{"compound": "Ba2 Pd1", "space_group": "#139", "method": "HSE06", "E_form [eV/atom]": -0.44}
{"compound": "Cu1 Hf1 Pd1 Pt1", "space_group": "#119", "method": "r2SCAN", "E_form [eV/atom]": -0.80}
{"compound": "Ca2IrRhN2", "space_group": "Pmmm", "method": "PET-OMat-S (machine-learned potential)", "E_form [eV/atom]": -0.67}
{"compound": "Nb4GaGeC2", "space_group": "P-6m2", "method": "PET-OMat-S (machine-learned potential)", "E_form [eV/atom]": -0.56}
{"compound": "As4 Cd1 Ga2 Ge1", "space_group": "#121", "method": "LAK", "remark": "doubtful: it includes the strain energy of another functional's geometry", "E_form [eV/atom]": -0.30}
{"compound": "B1 Lu1 Pt3", "space_group": "#99", "method": "BEEF-vdW", "E_form [eV/atom]": -0.85}
{"compound": "Ir2PdAl3", "space_group": "P4/mmm", "method": "PBEsol", "E_form [eV/atom]": -0.92}
{"compound": "ordered Cs0.5Rb0.5MgAs", "space_group": "#99", "method": "PET-OMAD-S (machine-learned potential)", "E_form [eV/atom]": -0.68}